Computed values

## amorphous ternary oxide containing gallium and zinc in a mole ratio of 1 to 5, Zn atom (neighbours O at 1.89, 1.92 and 1.97 Å; nearest metal Zn at 2.82 Å; 2.06 Å from the defect) at an O vacancy (charge +2; the missing O was bonded to 4 Zn; nearest metals Zn at 2.1 Å, Zn at 2.4 Å, Zn at 2.6 Å, Zn at 3.0 Å and Ga at 3.2 Å)
r2SCAN ΔSCF results
remark: not checked against measurements; a learned potential made the glass; includes a lasting rearrangement of the glass; without the cell's charged background, about 0.2 eV higher per unit of positive charge
Zn 2p chemical shift in binding energy, referenced to the average of all Zn sites in the defect-free film: 0.94 eV